First-principles data

r2SCAN meta-GGA gives AlLaSi (P6̄m2) a magnetization M of 0.00 μ_B/atom.

r2SCAN meta-GGA gives In₂Sr₃O₆ (R3̄c) a G-modulus of 54 GPa and an E of 138 GPa.

r2SCAN+rVV10 predicts that TiS3 (P21/m) has a mass per unit volume of 3.22 g/cm³, an energy above the convex hull of competing phases of -25 meV per atom and an E_coh of 4.70 eV per atom. In the lab, it shows a density of 3.22 g/cm³ (pycnometry).

r2SCAN+U+rVV10 predicts that CrCoO₄ (R3̄) has an exfoliation energy normalised by in-plane area of 11.8 meV/Å^2.

HSE06 hybrid DFT predicts that GaInCs₂F₆ (Fm3̄m) has a calculated direct gap Eg^dir of 5.20 eV and a calculated fundamental gap including spin–orbit effects of 4.81 eV.

r2SCAN meta-GGA gives a (101) slab of Ga₁₅V₄₈BC₁₅N (P1) a surface energy σ of 2.24 J/m2.

GGA-PBEsol gives a single copper impurity atom in K₂Cs (Fd3̄m) a solution energy of Cu relative to its pure element of 1.74 eV, a solution enthalpy ΔH_sol of Cu at the solid solubility limit of 1.74 eV, a misfit volume of Cu of -112.4 Å³ and an enthalpy of solution at saturation relative to that from the pure element of 0.00 eV.

r2SCAN meta-GGA gives a (101̄) slab of V₂TiZnO₈ (C2/m) a surface energy σ of 0.51 J/m2.

G0W0@r2SCAN predicts that BaSn2O5 (C2/c) has a calculated G0W0 band gap of 3.72 eV.

r2SCAN meta-GGA gives TaY₄N₅ (I4) an incompressibility of 167 GPa.

r2SCAN meta-GGA predicts that a (0001) slab of Re₅NbTa₄ (R3̄m) has a surface energy σ of 3.65 J/m2.

r2SCAN+rVV10 predicts that Sn₂Ge₃Si₁₄ (C222₁) has a formation energy from the elements of 0.05 eV per atom.